compound; system; method; remark; ¹⁷O C_Q [MHz]
a-InGaZnO₄ at a low density of 4.75 g/cm³; O atom (bonded to 2 Ga and 1 Zn at 1.82 to 2.00 Å), defect-free quenched configuration #7; r2SCAN with semicore states; "such values missed their lab check; a learned potential made the glass; the sign means little, as η is near 1"; -4.42